DFT (PBEsol) gives the (11-20) surface of TiAl (No. 187) (8.5 Å film) a work function of 3.43 eV.
PET-OMat-S (machine-learned potential) predicts that an ultrathin sheet of NbWTe4 (No. 8) (1 layer) (remark: doubtful: it includes the strain energy of another functional's geometry) has a formation energy per atom of -0.27 eV atom⁻¹.
rev-vdW-DF2 predicts that Sb4SSe3Te2 (No. 8) has a volume of 28.4 Å³/atom.
DFT-LDA predicts that the (100) surface of B27 TiSi (12.8 Å film) has a work function of 3.21 eV.
PBE+D3(BJ) gives a sheet of HfPtS4 (P2/m) (3 layers) (remark: doubtful: the cells may differ in a second way, such as a distortion that only some of them made, so their differences needn't come from the stated change) a harmonic mean of the directional hole effective masses of 0.765 m_e.
DFT (PBEsol) gives the (001) surface of scheelite-type CaMoO4 (I41/a) (5.8 Å film) an electron affinity (EA) of 3.88 eV.
DFT (PBE) predicts that F substituting for O (site 6 of 6) in HfZr3O8 (Pmm2) (12.5% F) has a calculated largest energy gap near the Fermi level of 3.628 eV and a calculated gap between the highest occupied and lowest unoccupied levels of 0.000 eV.
DFT (PBE) predicts that a neutral Na vacancy (site 2 of 4) in Na6AuCuO4 (Cmmm) (48-atom cell) has an avg. 1NN radial relaxation around the defect (+ outward, − inward) of 0.137 Å and a maximum change in position of a host atom of 0.467 Å.
DFT (PBEsol) gives ZrSnSiGeO8 (No. 47) a calculated Eg of 1.25 eV.
DFT (PBEsol) gives Ba4Ru2TaNbO12 (No. 139) a net spin moment of 0.10 μB per atom.
r2SCAN meta-GGA gives an ultrathin sheet of HfZr2S6 an electron affinity (EA) of 5.23 eV.
DFT (PBEsol) predicts that the (010) surface of Ni2Cu3Al5 (No. 8) (8.0 Å film) has an E_surf of 1.73 J m-2.